Calculated properties

[HSE06 ΔSCF on r2SCAN geometries] monoclinic ZrO2 [P21/c], Ge on Zr's site, charge 0, atom: Zr with 7 O at 2.04 to 2.29 Å, 3.8 Å from the defect (remark: such values missed their lab check, which had only other elements): core-level Zr 3d binding-energy shift (relative to the perfect crystal) = 0.23 eV